YWN2(10-10) slab [#194] by r2SCAN meta-GGA => workfunction 2.6 eV
Mo3Se4(10-11) slab [#148] by r2SCAN meta-GGA => workfunction 5.3 eV
BaPt5(11-20) slab [#191] by r2SCAN meta-GGA => workfunction 4.2 eV
Ba3O(011) slab [#67] by r2SCAN meta-GGA => workfunction 2.4 eV
Ho2Pd2Pb(201) slab [#127] by r2SCAN meta-GGA => workfunction 3.6 eV
YPd2Ga(100) slab [#62] by r2SCAN meta-GGA => workfunction 2.9 eV
Na2Sc3Te6(001) slab [#12] by r2SCAN+rVV10 => workfunction 3.4 eV
Hf3CN2(103) slab [#71] by r2SCAN meta-GGA => workfunction 2.4 eV
Li3LaPt2(310) slab [#12] by r2SCAN meta-GGA => workfunction 2.9 eV
CuSb(10-11) slab [#194] by DFT (PBEsol) => workfunction 4.5 eV
TmPd6Bi(112) slab [#123] by r2SCAN meta-GGA => workfunction 4.3 eV
Ca5Ga2N4(111) slab [#64] by r2SCAN meta-GGA => workfunction 2.4 eV